First-principles data

Crystal, System, Theory, Remark, Result
amorphous InGaZnO4 of low density (5.53 g/cm³), "In atom (bonded to 6 O; 3.64 Å from the defect) at interstitial H (charge -1; as H on metal; nearest metals Zn at 1.7 Å, In at 1.9 Å, Zn at 3.0 Å, Ga at 3.3 Å and Ga at 3.5 Å)", r2SCAN, "not checked against measurements; a learned potential made the glass; usually not the lowest form at this charge; without the cell's charged background, about 0.2 eV higher per unit of positive charge; with the core hole its sign may differ", "initial-state chemical shift of the In 1s binding energy from its mean in the defect-free film 0.00 eV; initial-state contribution to the In 1s binding energy shift, referenced to the same atom with no defect present -0.13 eV"
Rh(C2H5)F(ads) → RhF(ads) + C2H5(ads) on mixed-terminated (Al/Rh) RhAl(110), -, harmonic transition-state theory on RPBE//rev-vdW-DF2, further bonds break past the saddle, "log10(kf/s⁻¹) at 200 °C 3.6; log10(kf/s⁻¹) at 300 °C 5.2; log10(kf/s⁻¹) at 400 °C 6.4; log10 of the reverse rate constant in s⁻¹ at 300 °C, per site at unit coverages 9.8"
fcc Rh Σ11 (113)[1-10] symmetric tilt grain boundary containing Ag solute, "solute swapped for a Rh atom 2.3 Å from the plane of the boundary, one per 0.84 nm² of boundary area", r2SCAN, this method missed its lab check, "ΔE_seg (bulk Rh substitutional reference, negative = exothermic segregation) -0.04 eV"
TiN(001)–amorphous HfO2–TiN(001) junction with O added at an areal density of 5.2 nm⁻², mean line of the regular Ti atoms inside the electrode in a stack, PBEsol on r2SCAN geometries, "one small model of the interface; the stack has a lower, rebuilt form", spread (standard deviation) of initial-state 2p core-level shifts among titanium atoms 0.03 eV